Relaxed structures from a DFT study of these cases:
- P on Si's site with added H near the interface of Si2N2O on Si(001)
- P on Si's site near the interface of Si2N2O on Si(001)

They can include metastable forms and reference structures, such as a clean host or a free molecule. Learned potentials proposed many of the starting structures, and made any amorphous part.

A periodic cell (H8N50O25PSi160, net moment 1 μB), relaxed in HSE06:
244
Lattice="11.5491 0 0 0 11.5491 0 -0.0578 0.2343 28.0609" pbc="T T T"
O 7.342 7.487 0.093
N 11.328 0.229 0.165
N 3.507 3.32 0.371
Si 9.506 3.912 0.729
Si 6.547 11.497 0.674
Si 1.382 0.328 0.89
Si 5.102 3.69 0.941
Si 5.883 7.631 0.861
Si 1.363 7.757 0.911
Si 9.706 0.1 0.979
Si 10.479 7.8 1.012
Si 2.084 4.013 1.145
Si 1.896 9.8 2.04
Si 5.823 1.805 2.123
Si 9.629 5.862 2.096
Si 5.966 9.646 2.095
Si 5.589 5.709 2.192
Si 9.537 2.058 2.253
Si 9.761 9.677 2.254
Si 1.678 2.076 2.413
Si 1.929 5.972 2.367
Si 3.901 9.752 3.375
Si 3.813 1.906 3.488
Si 7.648 5.806 3.453
Si 7.638 1.983 3.598
Si 11.484 5.762 3.6
Si 7.79 9.61 3.57
Si 0.096 9.738 3.618
Si 11.368 2.031 3.745
Si 3.832 5.923 3.695
Si 3.841 3.871 4.869
Si 7.681 3.929 4.903
Si 7.694 7.695 4.916
Si -0.006 7.751 4.913
Si 3.874 7.891 4.916
Si 3.834 11.584 4.887
Si 7.707 11.572 4.913
Si 11.52 0.065 5.015
Si 11.486 3.935 5.051
Si 1.933 0.059 6.297
Si 1.938 3.883 6.272
Si 5.751 3.925 6.25
Si 9.553 3.922 6.341
Si 9.621 7.729 6.299
Si 1.93 7.774 6.27
Si 5.778 7.79 6.299
Si 5.765 11.598 6.256
Si 9.587 11.581 6.337
Si 5.771 1.997 7.609
Si 1.947 5.815 7.611
Si 5.745 5.829 7.636
Si 1.932 1.985 7.652
Si 9.592 1.982 7.669
Si 9.599 5.821 7.698
Si 1.907 9.685 7.654
Si 5.775 9.71 7.66
Si 9.596 9.655 7.678
Si -0.006 1.988 9.001
Si 3.857 2.009 8.991
Si 7.667 1.989 9.015
Si 0.025 5.781 8.992
Si 3.831 5.805 9.01
Si 7.657 5.811 9.032
Si -0.005 9.681 9.025
Si 3.839 9.695 9.011
Si 7.679 9.691 9.039
Si 0.008 7.709 10.321
Si 3.831 7.74 10.329
Si 0.004 0.087 10.374
Si 3.853 0.105 10.351
Si 0.012 3.876 10.416
Si 3.827 3.892 10.412
Si 7.671 3.878 10.424
Si 7.651 7.743 10.359
Si 7.692 11.634 10.384
Si 9.619 7.715 11.638
Si 1.948 0.147 11.73
Si 1.919 7.743 11.688
Si 5.724 7.694 11.706
Si 5.758 11.624 11.726
Si 9.629 11.645 11.728
Si 1.925 3.888 11.832
Si 5.733 3.857 11.793
Si 9.622 3.881 11.772
Si 9.632 9.645 12.946
Si 1.906 9.723 12.949
Si 5.704 9.648 12.976
Si 5.736 5.791 13.122
Si 1.922 5.867 13.119
Si 9.577 5.851 13.066
Si 5.746 1.936 13.186
Si 9.676 1.972 13.183
Si 1.933 1.974 13.279
Si 7.673 9.534 14.201
Si 3.776 9.669 14.321
Si 0.004 9.824 14.28
Si 11.495 5.991 14.398
Si 7.731 1.932 14.529
Si 3.838 5.773 14.52
Si 7.67 5.772 14.469
P 3.852 1.941 14.661
Si -0.003 2.045 14.723
Si 7.664 11.362 15.585
Si 7.598 7.749 15.732
Si 3.768 7.785 15.726
Si -0.022 8.004 15.674
Si 7.799 3.889 15.904
Si 0.011 4.199 15.866
Si 3.794 11.421 15.872
Si 11.436 11.49 15.944
Si 3.746 4 16.108
Si 9.551 8.226 16.913
Si 5.848 10.7 16.883
Si 1.846 7.886 17.097
Si 5.644 8.176 17.051
Si 5.865 3.655 17.22
Si 9.361 11.12 17.167
Si 9.723 4.43 17.312
Si 1.797 4.688 17.348
Si 1.818 11.128 17.262
O 9.281 1.004 18.003
N 1.917 9.473 17.984
N 9.096 9.595 18.047
N 1.663 6.344 18.052
N 6.074 2.192 18.26
H 10.047 3.36 18.277
O 5.321 7.27 18.42
O 1.496 3.532 18.501
Si 9.762 6.593 18.473
N 1.937 0.679 18.605
N 6.278 4.687 18.61
Si 6.148 0.499 18.726
N 8.252 7.169 19.091
Si 1.729 2.23 19.421
Si 5.488 5.981 19.414
Si 8.841 1.466 19.482
Si 6.629 3.265 19.498
Si 8.294 8.862 19.474
N 4.85 11.221 19.6
Si 3.312 0.358 19.715
Si 1.1 6.579 19.701
N 11.003 7.054 19.661
Si 1.656 9.472 19.69
N 7.489 0.487 19.872
H 7.891 6.692 19.91
O 6.81 9.404 19.923
N 3.368 2.064 19.971
N 8.231 3.024 19.956
N 4.096 5.145 19.996
O 0.077 9.663 20.024
O 10.115 1.184 20.44
N 2.098 7.929 20.35
N 2.519 10.644 20.614
Si 4.111 3.429 20.662
Si 10.837 8.418 20.722
Si 5.51 10.025 20.748
O 5.702 3.133 20.839
N 1.333 5.33 20.794
O 6.254 6.48 20.82
N 0.801 2.504 20.934
N 9.221 8.815 20.937
Si 2.99 5.487 21.243
N 4.725 8.604 21.432
Si 7.487 0.347 21.589
Si 10.838 2.08 21.585
Si 8.425 3.271 21.671
O 10.034 3.504 21.776
Si 1.335 3.911 21.79
Si 3.075 8.146 21.809
N 3.052 3.893 21.877
N 6.019 11.151 21.987
H 7.685 4.443 22.115
Si 5.9 7.457 22.099
O -0.043 8.206 22.19
Si 2.418 10.79 22.29
N 8.701 10.989 22.343
N 8.035 1.779 22.48
N 3.064 6.596 22.514
Si 8.675 9.305 22.48
N 7.161 8.482 22.736
O 3.609 11.733 22.743
O 1.075 11.444 22.844
N 2.584 9.268 22.992
Si 5.13 0.336 23.226
N 10.746 1.434 23.205
Si 9.133 0.73 23.404
N 5.16 2.047 23.389
H 6.035 2.549 23.416
N 0.795 4.267 23.436
N 5.381 6.395 23.464
H 6.776 8.816 23.618
Si 11.086 8.083 23.749
Si 0.806 1.105 23.887
O 7.943 6.061 23.866
N 9.722 9.137 23.914
N 2.188 2.148 23.962
Si 3.773 5.985 23.988
N 10.525 6.508 23.953
Si 3.86 2.617 24.303
N 3.487 4.329 24.443
Si 11.309 5.107 24.424
Si 6.525 5.987 24.616
Si 2.18 9.362 24.648
Si 1.881 3.703 24.682
Si 9.2 5.949 24.831
N 0.868 8.216 24.846
N 5.413 11.369 24.821
H 1.746 10.694 24.946
N 8.525 11.589 24.906
N 9.869 4.365 25.027
H 5.207 10.43 25.131
O 6.549 4.5 25.258
Si 9.202 10.054 25.278
O 0.556 0.726 25.445
N 3.205 6.807 25.4
O 6.433 7.148 25.759
O 3.433 9.312 25.751
N 0.696 5.515 25.858
Si 1.511 6.984 25.867
N 4.123 2.084 25.968
Si 5.421 0.993 26.069
N 6.866 1.972 26.146
O 8.083 9.208 26.112
O 8.902 6.697 26.242
N 9.794 1.753 26.332
N 1.636 3.238 26.344
O 10.409 10.504 26.278
Si 8.259 0.996 26.373
Si 10.974 0.488 26.541
Si 9.763 3.446 26.455
Si 6.881 3.635 26.614
Si 7.694 7.725 26.6
Si 3.537 7.955 26.652
Si 2.942 2.431 27.15
Si 0.805 4.418 27.261
N 8.377 3.89 27.379
N 1.978 7.665 27.39
O 5.454 11.682 27.462
O 5.792 4.225 27.607
N 10.792 3.998 27.699
O 4.699 8.02 27.736
H 10.015 8.164 27.661
O 2.406 1.011 27.791
N 8.144 0.298 28.005

A periodic cell (H8N50O25PSi160, charge -1), relaxed in HSE06:
244
Lattice="11.5491 0 0 0 11.5491 0 -0.0578 0.2343 28.0609" pbc="T T T"
O 7.342 7.484 0.091
N 11.328 0.229 0.163
N 3.507 3.321 0.362
Si 9.507 3.91 0.733
Si 6.548 11.497 0.681
Si 1.383 0.326 0.893
Si 5.102 3.688 0.942
Si 5.884 7.63 0.866
Si 1.361 7.757 0.912
Si 9.706 0.1 0.983
Si 10.48 7.801 1.012
Si 2.087 4.013 1.146
Si 1.895 9.801 2.039
Si 5.821 1.806 2.124
Si 9.631 5.862 2.093
Si 5.963 9.648 2.095
Si 5.591 5.706 2.191
Si 9.537 2.059 2.253
Si 9.758 9.677 2.256
Si 1.679 2.077 2.412
Si 1.928 5.975 2.366
Si 7.65 5.81 3.449
Si 3.901 9.755 3.372
Si 3.811 1.913 3.491
Si 7.636 1.987 3.597
Si 11.483 5.767 3.598
Si 7.788 9.616 3.569
Si 0.095 9.742 3.618
Si 11.369 2.033 3.743
Si 3.832 5.927 3.694
Si 3.837 3.878 4.874
Si 7.679 3.935 4.903
Si 7.692 7.699 4.917
Si -0.008 7.756 4.916
Si 3.874 7.897 4.917
Si 3.834 11.587 4.887
Si 7.704 11.577 4.914
Si 11.519 0.069 5.016
Si 11.485 3.939 5.051
Si 1.933 0.067 6.299
Si 5.763 0.057 6.258
Si 1.934 3.891 6.276
Si 5.749 3.931 6.253
Si 9.551 3.928 6.341
Si 9.618 7.74 6.3
Si 1.929 7.781 6.271
Si 5.777 7.797 6.3
Si 9.585 11.59 6.337
Si 5.767 2.002 7.611
Si 1.94 5.825 7.612
Si 5.742 5.838 7.632
Si 1.93 1.991 7.654
Si 9.59 1.988 7.671
Si 9.594 5.832 7.691
Si 1.906 9.693 7.651
Si 5.771 9.715 7.657
Si 9.591 9.665 7.674
Si -0.009 1.997 9.004
Si 3.856 2.017 8.997
Si 7.663 1.996 9.019
Si 0.017 5.795 8.99
Si 3.827 5.813 9.009
Si 7.653 5.821 9.024
Si -0.008 9.693 9.021
Si 3.838 9.705 9.011
Si 7.674 9.703 9.038
Si 0.004 7.725 10.323
Si 3.828 7.749 10.329
Si 0.002 0.097 10.379
Si 3.848 0.11 10.355
Si 7.681 0.095 10.395
Si 0.005 3.89 10.414
Si 3.821 3.903 10.416
Si 7.668 3.89 10.423
Si 7.649 7.753 10.355
Si 9.615 7.724 11.639
Si 9.623 0.104 11.728
Si 1.945 0.161 11.732
Si 5.723 7.709 11.701
Si 1.916 7.756 11.687
Si 5.747 11.646 11.736
Si 1.915 3.902 11.822
Si 5.732 3.874 11.787
Si 9.618 3.885 11.768
Si 1.903 9.736 12.949
Si 9.626 9.653 12.949
Si 5.698 9.662 12.976
Si 5.743 5.806 13.112
Si 1.924 5.874 13.112
Si 9.578 5.855 13.063
Si 5.737 1.969 13.189
Si 9.664 1.979 13.183
Si 1.907 1.996 13.268
Si 7.666 9.544 14.206
Si 3.771 9.687 14.326
Si 0.001 9.825 14.282
Si 11.498 5.992 14.396
Si 7.721 1.941 14.537
Si 3.847 5.786 14.509
Si 7.673 5.78 14.469
Si -0.016 2.043 14.727
P 3.819 1.971 14.686
Si 7.657 11.373 15.591
Si 3.773 7.796 15.724
Si 7.597 7.753 15.731
Si -0.023 8 15.671
Si 7.807 3.896 15.901
Si 0.001 4.19 15.858
Si 3.789 11.433 15.893
Si 11.433 11.49 15.946
Si 3.772 4.002 16.087
Si 9.552 8.228 16.909
Si 5.844 10.698 16.885
Si 1.849 7.879 17.087
Si 5.646 8.177 17.052
Si 5.88 3.645 17.214
Si 9.359 11.121 17.163
Si 9.722 4.436 17.308
Si 1.789 4.664 17.33
Si 1.814 11.12 17.261
O 9.283 1.002 18.009
N 1.675 6.323 18.041
N 1.914 9.463 17.987
N 9.096 9.596 18.051
N 6.08 2.186 18.265
H 10.04 3.37 18.28
O 5.322 7.263 18.422
O 1.503 3.518 18.496
Si 9.764 6.594 18.465
N 1.933 0.666 18.614
N 6.279 4.68 18.612
Si 6.15 0.493 18.726
N 8.256 7.166 19.095
Si 1.73 2.218 19.421
Si 5.491 5.975 19.411
Si 8.841 1.462 19.485
Si 6.629 3.26 19.5
Si 8.298 8.86 19.473
N 4.854 11.217 19.608
Si 3.313 0.349 19.716
Si 1.108 6.567 19.688
N 11.013 7.051 19.653
Si 1.66 9.462 19.689
N 7.49 0.482 19.877
H 7.9 6.687 19.915
O 6.815 9.399 19.933
N 3.368 2.056 19.972
N 8.231 3.019 19.963
N 4.099 5.138 19.996
O 0.083 9.659 20.035
N 2.104 7.917 20.346
O 10.114 1.179 20.446
N 2.526 10.632 20.616
Si 4.112 3.423 20.66
Si 10.844 8.409 20.721
O 5.702 3.127 20.842
N 1.335 5.322 20.79
O 6.256 6.473 20.821
Si 5.513 10.02 20.751
N 0.801 2.499 20.934
N 9.228 8.807 20.938
Si 2.992 5.481 21.241
N 4.728 8.598 21.435
Si 7.489 0.341 21.592
Si 10.839 2.076 21.588
Si 8.425 3.264 21.675
O 10.034 3.499 21.781
Si 1.337 3.907 21.789
Si 3.077 8.139 21.806
N 3.053 3.887 21.876
N 6.022 11.143 21.993
H 7.685 4.435 22.122
Si 5.903 7.451 22.099
O -0.038 8.194 22.19
Si 2.421 10.781 22.29
N 8.705 10.983 22.343
N 8.036 1.772 22.485
N 3.066 6.59 22.512
Si 8.68 9.299 22.479
N 7.167 8.473 22.737
O 3.611 11.725 22.743
O 1.078 11.438 22.843
N 2.584 9.259 22.991
Si 5.132 0.33 23.229
N 10.749 1.427 23.206
Si 9.135 0.722 23.406
N 5.16 2.041 23.389
H 6.036 2.541 23.419
N 0.797 4.263 23.435
N 5.383 6.39 23.464
H 6.789 8.796 23.626
Si 11.088 8.076 23.749
Si 0.808 1.098 23.887
O 7.945 6.053 23.865
N 9.726 9.132 23.913
N 2.189 2.142 23.96
Si 3.775 5.98 23.988
N 10.525 6.502 23.952
Si 3.861 2.612 24.304
N 3.488 4.324 24.441
Si 11.312 5.102 24.426
Si 6.527 5.981 24.616
Si 2.182 9.353 24.647
Si 1.882 3.697 24.681
Si 9.202 5.942 24.831
N 0.87 8.209 24.846
N 5.413 11.365 24.823
H 1.748 10.686 24.943
N 8.525 11.582 24.905
N 9.872 4.36 25.025
H 5.211 10.426 25.134
O 6.549 4.495 25.256
Si 9.205 10.049 25.278
O 0.559 0.718 25.444
N 3.207 6.802 25.398
O 3.437 9.306 25.747
O 6.438 7.144 25.756
N 0.697 5.511 25.858
Si 1.513 6.979 25.87
N 4.123 2.08 25.967
Si 5.423 0.99 26.072
N 6.868 1.968 26.14
O 8.085 9.202 26.108
O 8.903 6.691 26.24
N 9.796 1.748 26.323
N 1.635 3.234 26.341
O 10.413 10.499 26.274
Si 8.26 0.992 26.374
Si 10.975 0.485 26.542
Si 9.764 3.441 26.455
Si 6.883 3.63 26.614
Si 7.697 7.72 26.602
Si 3.54 7.951 26.654
Si 2.941 2.429 27.151
Si 0.806 4.413 27.264
N 8.378 3.886 27.376
N 1.981 7.663 27.389
O 5.458 11.681 27.463
O 5.791 4.219 27.604
N 10.793 3.993 27.697
O 4.706 8.017 27.731
H 10.011 8.169 27.662
O 2.404 1.008 27.786
N 8.146 0.298 28.002

A periodic cell (H9N50O25PSi160, charge -2), relaxed in r2SCAN:
245
Lattice="11.5491 0 0 0 11.5491 0 -0.0578 0.2343 28.0609" pbc="T T T"
O 7.352 7.469 0.097
N 11.32 0.241 0.164
N 3.492 3.326 0.342
Si 9.486 3.917 0.728
Si 6.539 11.486 0.681
Si 1.379 0.328 0.891
Si 5.091 3.688 0.924
Si 5.892 7.621 0.877
Si 1.36 7.766 0.915
Si 9.696 0.097 0.991
Si 10.486 7.798 0.988
Si 2.078 4.018 1.147
Si 1.899 9.803 2.032
Si 5.814 1.8 2.097
Si 9.634 5.863 2.074
Si 5.959 9.639 2.089
Si 9.533 2.062 2.243
Si 5.601 5.688 2.179
Si 9.755 9.663 2.241
Si 1.681 2.075 2.407
Si 1.932 5.978 2.36
Si 7.654 5.794 3.426
Si 3.904 9.735 3.363
Si 3.815 1.904 3.478
Si 7.629 1.971 3.575
Si 11.485 5.757 3.584
Si 7.789 9.599 3.555
Si 0.094 9.723 3.607
Si 11.367 2.011 3.728
Si 3.84 5.907 3.683
Si 3.845 3.859 4.868
Si 7.685 3.917 4.884
Si 0.001 7.735 4.91
Si 7.696 7.677 4.902
Si 3.886 7.874 4.91
Si 3.843 11.568 4.875
Si 7.71 11.559 4.898
Si 11.524 0.048 5.007
Si 11.493 3.92 5.032
Si 5.762 3.906 6.242
Si 5.773 11.575 6.246
Si 1.94 3.863 6.265
Si 9.561 3.898 6.321
Si 1.941 7.746 6.259
Si 9.621 7.704 6.279
Si 5.789 7.765 6.291
Si 1.942 11.584 6.288
Si 9.59 11.557 6.324
Si 1.94 1.96 7.64
Si 5.785 1.973 7.593
Si 9.612 1.958 7.65
Si 1.954 5.794 7.6
Si 5.763 5.807 7.626
Si 9.607 9.621 7.648
Si 1.922 9.655 7.633
Si 5.788 9.681 7.645
Si 9.612 5.797 7.674
Si 0.006 1.956 8.994
Si 3.873 1.975 8.976
Si 7.688 1.956 8.996
Si 0.032 5.753 8.979
Si 3.844 5.773 8.997
Si 7.677 5.773 9.016
Si 0.002 9.642 9
Si 7.701 9.638 9.019
Si 3.853 9.652 8.993
Si 0.019 7.678 10.315
Si 3.846 7.701 10.326
Si 3.874 11.607 10.327
Si 7.743 11.586 10.344
Si 0.036 3.85 10.407
Si 7.701 3.845 10.411
Si 3.851 3.858 10.396
Si 7.665 7.695 10.359
Si 0.022 11.588 10.352
Si 9.635 7.684 11.638
Si 1.96 0.101 11.692
Si 5.734 7.613 11.709
Si 1.93 7.704 11.679
Si 5.811 11.522 11.655
Si 9.66 11.619 11.717
Si 1.951 3.84 11.811
Si 5.761 3.792 11.772
Si 9.652 3.854 11.764
Si 9.646 9.621 12.938
Si 1.924 9.688 12.936
Si 5.726 9.579 12.962
Si 5.836 1.819 13.093
Si 5.731 5.704 13.141
Si 1.918 5.821 13.105
Si 9.589 5.82 13.068
Si 2.04 1.912 13.236
Si 9.749 1.95 13.18
Si 7.69 9.497 14.204
Si 3.795 9.595 14.315
Si 0.018 9.816 14.27
Si 11.506 5.971 14.409
P 4.029 1.795 14.478
Si 7.782 1.895 14.508
Si 3.806 5.699 14.538
Si 7.679 5.735 14.476
Si 0.088 2.044 14.712
Si 7.689 11.338 15.578
Si 3.764 7.734 15.733
Si 7.607 7.713 15.739
Si -0.014 8.002 15.669
Si 3.852 11.404 15.792
Si 7.801 3.851 15.904
Si 0.061 4.198 15.901
Si 11.46 11.496 15.931
Si 3.685 4.1 16.306
H 2.836 2.862 16.375
Si 9.565 8.211 16.916
Si 5.864 10.688 16.869
Si 5.646 8.169 17.045
Si 1.844 7.932 17.107
Si 5.858 3.646 17.226
Si 9.383 11.113 17.159
Si 1.854 11.171 17.225
Si 9.739 4.414 17.319
Si 1.8 4.821 17.45
O 9.287 1.001 18.002
N 1.935 9.521 17.987
N 1.607 6.448 18.124
N 9.096 9.591 18.057
N 6.071 2.189 18.281
H 10.07 3.356 18.302
O 5.317 7.28 18.436
Si 9.758 6.592 18.496
N 1.945 0.728 18.579
O 1.48 3.62 18.575
N 6.29 4.694 18.623
Si 6.151 0.493 18.714
N 8.239 7.17 19.107
Si 1.729 2.271 19.416
Si 5.498 5.989 19.418
Si 8.847 1.465 19.479
Si 6.63 3.272 19.506
Si 8.279 8.867 19.475
N 4.84 11.235 19.599
Si 3.308 0.393 19.705
N 10.962 7.075 19.727
Si 1.64 9.519 19.687
Si 1.064 6.64 19.76
N 7.497 0.481 19.873
H 7.897 6.697 19.937
O 6.791 9.402 19.928
N 3.369 2.095 19.974
N 8.23 3.021 19.965
N 4.096 5.171 20.01
O 0.051 9.699 20.006
O 10.12 1.19 20.448
N 2.072 7.985 20.386
N 2.49 10.698 20.611
Si 4.112 3.453 20.674
Si 10.812 8.467 20.738
Si 5.494 10.036 20.742
N 1.318 5.37 20.825
O 6.257 6.493 20.835
N 0.803 2.52 20.949
O 5.704 3.153 20.854
N 9.193 8.84 20.951
Si 2.985 5.511 21.254
N 4.712 8.617 21.436
Si 7.484 0.359 21.59
Si 10.839 2.095 21.591
Si 8.42 3.286 21.675
O 10.031 3.521 21.783
Si 1.327 3.937 21.796
Si 3.062 8.172 21.831
N 3.044 3.916 21.883
N 6.013 11.161 21.983
H 7.681 4.462 22.11
Si 5.892 7.473 22.106
O -0.044 8.289 22.203
Si 2.408 10.821 22.287
N 8.698 11.007 22.352
N 8.023 1.797 22.489
N 3.045 6.62 22.531
Si 8.658 9.324 22.497
O 3.6 0.227 22.718
N 7.145 8.5 22.757
O 1.057 11.446 22.861
N 2.596 9.308 23.008
Si 5.123 0.354 23.215
N 10.736 1.453 23.216
Si 9.12 0.747 23.418
N 5.159 2.065 23.381
H 6.038 2.561 23.436
N 0.795 4.284 23.445
N 5.372 6.401 23.462
H 6.769 8.813 23.653
O 7.938 6.078 23.846
Si 11.085 8.115 23.76
Si 0.795 1.117 23.896
N 10.531 6.529 23.928
N 9.704 9.146 23.931
N 2.186 2.151 23.958
Si 3.766 5.996 23.997
Si 3.861 2.626 24.305
N 3.485 4.337 24.448
Si 11.313 5.132 24.43
Si 6.522 5.984 24.605
Si 1.877 3.701 24.679
Si 2.19 9.396 24.664
Si 9.202 5.968 24.806
N 5.396 11.375 24.807
N 0.873 8.248 24.853
N 8.501 11.593 24.909
N 9.864 4.382 25.007
H 1.775 10.73 24.979
H 5.226 10.425 25.107
O 6.544 4.487 25.22
Si 9.183 10.063 25.292
N 3.204 6.814 25.406
O 0.55 0.743 25.454
O 6.432 7.136 25.759
O 3.454 9.321 25.753
N 0.669 5.554 25.875
Si 1.508 7.008 25.881
N 4.111 2.079 25.963
Si 5.407 0.984 26.074
N 6.848 1.972 26.138
O 8.055 9.219 26.12
O 8.91 6.714 26.219
N 9.78 1.765 26.313
N 1.615 3.253 26.334
O 10.403 10.515 26.275
Si 8.245 1.005 26.377
Si 9.748 3.461 26.44
Si 10.963 0.504 26.549
Si 6.863 3.638 26.599
Si 7.692 7.724 26.604
Si 3.549 7.961 26.66
Si 2.924 2.434 27.142
Si 0.789 4.434 27.269
N 8.357 3.905 27.355
N 1.99 7.686 27.393
O 5.45 11.659 27.452
O 5.755 4.236 27.567
H 10.019 8.179 27.636
N 10.774 4.005 27.685
O 4.725 8.02 27.726
O 2.388 1.007 27.765
N 8.139 0.297 27.995

A periodic cell (H9N50O25PSi160, charge -1, net moment 1 μB), relaxed in r2SCAN:
245
Lattice="11.5491 0 0 0 11.5491 0 -0.0578 0.2343 28.0609" pbc="T T T"
O 7.354 7.468 0.099
N 11.323 0.238 0.166
N 3.497 3.326 0.353
Si 9.49 3.914 0.723
Si 6.538 11.483 0.674
Si 1.382 0.329 0.888
Si 5.097 3.691 0.921
Si 5.893 7.621 0.871
Si 1.365 7.764 0.915
Si 9.699 0.095 0.987
Si 10.486 7.796 0.988
Si 2.077 4.017 1.145
Si 1.903 9.802 2.033
Si 5.818 1.8 2.096
Si 9.633 5.86 2.076
Si 5.965 9.636 2.091
Si 9.533 2.057 2.244
Si 5.598 5.692 2.181
Si 9.76 9.662 2.242
Si 1.681 2.073 2.408
Si 1.935 5.974 2.361
Si 7.654 5.79 3.433
Si 3.907 9.735 3.367
Si 3.817 1.898 3.478
Si 7.631 1.967 3.579
Si 11.487 5.75 3.584
Si 7.793 9.595 3.558
Si 0.099 9.723 3.607
Si 11.368 2.012 3.732
Si 3.84 5.905 3.686
Si 3.848 3.856 4.865
Si 7.686 3.913 4.887
Si 0.003 7.732 4.903
Si 7.699 7.674 4.902
Si 3.886 7.872 4.909
Si 3.844 11.568 4.876
Si 7.712 11.555 4.899
Si 11.525 0.046 5.006
Si 11.494 3.918 5.035
Si 5.762 3.904 6.242
Si 5.775 11.574 6.247
Si 1.943 3.86 6.263
Si 9.561 3.896 6.323
Si 1.941 7.745 6.257
Si 9.627 7.699 6.278
Si 5.79 7.764 6.289
Si 1.942 11.583 6.287
Si 9.592 11.554 6.325
Si 1.942 1.958 7.64
Si 5.786 1.972 7.595
Si 1.957 5.79 7.6
Si 5.763 5.805 7.627
Si 1.92 9.653 7.636
Si 5.789 9.68 7.647
Si 9.61 1.955 7.651
Si 9.613 5.793 7.679
Si 9.609 9.616 7.651
Si 0.006 1.955 8.991
Si 3.873 1.974 8.976
Si 7.687 1.955 8.997
Si 0.036 5.748 8.98
Si 3.845 5.773 8.997
Si 7.678 5.774 9.018
Si 0.003 9.639 9.002
Si 7.702 9.636 9.018
Si 3.853 9.652 8.993
Si 0.018 7.674 10.312
Si 3.845 7.701 10.326
Si 0.021 11.589 10.35
Si 3.874 11.607 10.326
Si 7.743 11.583 10.342
Si 0.036 3.845 10.406
Si 7.7 3.844 10.41
Si 3.851 3.858 10.396
Si 7.663 7.695 10.359
Si 9.633 7.684 11.636
Si 1.959 0.098 11.693
Si 5.733 7.616 11.711
Si 1.929 7.702 11.679
Si 5.812 11.521 11.655
Si 9.659 11.618 11.717
Si 1.951 3.839 11.815
Si 5.76 3.794 11.773
Si 9.65 3.854 11.765
Si 9.646 9.62 12.937
Si 1.922 9.686 12.937
Si 5.725 9.58 12.964
Si 5.834 1.819 13.091
Si 5.728 5.705 13.142
Si 1.914 5.822 13.108
Si 9.586 5.821 13.068
Si 2.036 1.908 13.241
Si 9.744 1.95 13.181
Si 7.691 9.498 14.201
Si 3.792 9.595 14.312
Si 0.018 9.818 14.27
Si 11.5 5.975 14.408
P 4.025 1.791 14.47
Si 7.778 1.896 14.506
Si 3.803 5.699 14.536
Si 7.676 5.736 14.474
Si 0.084 2.045 14.711
Si 7.689 11.337 15.577
Si 3.762 7.733 15.732
Si 7.607 7.715 15.738
Si -0.016 8.005 15.67
Si 3.845 11.402 15.79
Si 7.797 3.853 15.904
Si 0.056 4.203 15.9
Si 11.458 11.497 15.931
Si 3.678 4.099 16.309
H 2.837 2.857 16.369
Si 9.563 8.212 16.919
Si 5.862 10.693 16.87
Si 5.645 8.168 17.045
Si 1.841 7.934 17.11
Si 5.856 3.653 17.233
Si 9.38 11.116 17.162
Si 1.85 11.173 17.229
Si 9.737 4.411 17.324
Si 1.794 4.821 17.454
O 9.286 1.005 18
N 1.933 9.522 17.985
N 1.605 6.449 18.121
N 9.095 9.591 18.053
N 6.07 2.194 18.277
H 10.074 3.351 18.3
O 5.316 7.282 18.434
Si 9.757 6.592 18.498
N 1.942 0.729 18.578
O 1.47 3.618 18.571
N 6.29 4.699 18.622
Si 6.15 0.498 18.716
N 8.237 7.171 19.102
Si 1.725 2.272 19.418
Si 5.495 5.993 19.421
Si 8.847 1.468 19.479
Si 6.63 3.276 19.506
Si 8.277 8.868 19.476
N 4.839 11.237 19.596
Si 3.307 0.395 19.705
N 10.96 7.075 19.724
Si 1.639 9.52 19.688
Si 1.063 6.641 19.762
N 7.496 0.484 19.871
H 7.892 6.698 19.932
O 6.788 9.405 19.92
N 3.368 2.098 19.969
N 8.231 3.025 19.963
N 4.093 5.173 20.007
O 0.049 9.697 20.002
O 10.12 1.192 20.445
N 2.071 7.986 20.384
N 2.489 10.699 20.61
Si 4.11 3.454 20.672
Si 10.81 8.467 20.737
Si 5.493 10.037 20.741
N 1.318 5.37 20.823
O 6.257 6.496 20.834
N 0.803 2.521 20.95
O 5.702 3.155 20.852
N 9.191 8.84 20.95
Si 2.985 5.513 21.254
N 4.711 8.618 21.434
Si 7.484 0.36 21.589
Si 10.838 2.096 21.592
Si 8.421 3.288 21.676
O 10.032 3.523 21.782
Si 1.327 3.938 21.797
Si 3.062 8.173 21.831
N 3.044 3.917 21.883
N 6.013 11.162 21.98
H 7.68 4.464 22.11
Si 5.891 7.475 22.106
O -0.045 8.288 22.201
Si 2.408 10.823 22.287
N 8.698 11.008 22.352
N 8.024 1.798 22.488
N 3.044 6.621 22.531
Si 8.657 9.325 22.497
O 3.601 0.23 22.714
N 7.143 8.504 22.755
O 1.057 11.448 22.861
N 2.596 9.31 23.007
Si 5.123 0.355 23.213
N 10.737 1.454 23.217
Si 9.121 0.748 23.417
N 5.162 2.066 23.382
H 6.041 2.563 23.428
N 0.796 4.284 23.447
N 5.372 6.403 23.462
H 6.76 8.828 23.645
O 7.939 6.082 23.848
Si 11.085 8.115 23.759
Si 0.796 1.119 23.896
N 10.532 6.529 23.929
N 9.704 9.145 23.931
N 2.189 2.151 23.96
Si 3.767 5.998 23.997
Si 3.864 2.628 24.303
N 3.488 4.338 24.448
Si 11.312 5.132 24.431
Si 6.522 5.986 24.605
Si 1.881 3.702 24.678
Si 2.19 9.398 24.663
Si 9.202 5.969 24.807
N 5.396 11.375 24.805
N 0.873 8.249 24.853
N 8.504 11.593 24.91
N 9.864 4.381 25.01
H 1.775 10.731 24.98
H 5.225 10.425 25.105
O 6.549 4.487 25.221
Si 9.184 10.062 25.292
N 3.203 6.813 25.409
O 0.552 0.746 25.456
O 6.43 7.135 25.763
O 3.453 9.322 25.754
N 0.667 5.556 25.878
Si 1.507 7.009 25.879
N 4.116 2.083 25.965
Si 5.408 0.984 26.07
N 6.849 1.971 26.144
O 8.058 9.219 26.125
O 8.911 6.713 26.223
N 9.781 1.763 26.321
N 1.622 3.257 26.338
O 10.403 10.514 26.279
Si 8.246 1.003 26.377
Si 9.75 3.459 26.44
Si 10.965 0.502 26.548
Si 6.866 3.639 26.598
Si 7.692 7.723 26.603
Si 3.549 7.962 26.659
Si 2.929 2.437 27.143
Si 0.791 4.436 27.266
N 8.359 3.903 27.36
N 1.988 7.687 27.395
O 5.448 11.656 27.451
O 5.762 4.243 27.569
H 10.028 8.171 27.635
N 10.778 4.002 27.688
O 4.72 8.021 27.731
O 2.394 1.01 27.77
N 8.139 0.294 27.999
